DFT results

a-In–Ga–Zn–O with cation ratio In:Ga:Zn = 1:1:2, H atom (neighbours Ga at 1.51 Å (which has 3 O), Zn at 2.15 Å (4 O); nearest O at 2.14 and 2.47 Å) at an O vacancy with one H 3.4 Å away (charge 0; as H on metal; the missing O was bonded to 2 Ga and 1 Zn; the metals nearest to the vacant site are Ga at 1.3 Å, Ga at 2.0 Å, Zn at 2.6 Å, Zn at 3.1 Å and Zn at 3.4 Å) / LAK on r2SCAN geometries (remark: not checked against measurements; a learned potential made the glass; this form is never the stable one in HSE06) / ¹H isotropic hyperfine parameter a: 4.0 MHz / principal value of A(¹H) with the smallest magnitude: 2.5 MHz / second-strongest principal hyperfine coupling to the hydrogen-1 nucleus: 3.2 MHz / principal value of A(¹H) with the largest magnitude: 6.3 MHz
amorphous In-Ga-Zn oxide (In:Ga:Zn = 2:3:1), H atom (neighbours Zn at 1.69 Å (which has 3 O), Ga at 1.76 Å (4 O); nearest O at 2.56 and 2.65 Å) at an O vacancy holding one H (charge 0; as H on metal; the missing O was bonded to 1 In, 1 Ga and 1 Zn; nearest metals Ga at 1.9 Å, Zn at 2.0 Å, In at 2.1 Å, In at 3.2 Å and In at 3.2 Å) / r²SCAN (remark: not checked against measurements; a learned potential made the glass; it may ionize in a larger cell; this form is never the stable one in HSE06) / ¹H isotropic hyperfine parameter a: 64 MHz / principal value of A(¹H) with the smallest magnitude: 57.1 MHz / second-strongest principal hyperfine coupling to the hydrogen-1 nucleus: 58.9 MHz / principal value of A(¹H) with the largest magnitude: 75.9 MHz